Computed values

SevenNet-0 (machine-learned potential) run on CrMo5N6 [No. 12] finished: lowest Γ-point phonon frequency excluding acoustic modes (imaginary reported as negative) = -87.69 cm^-1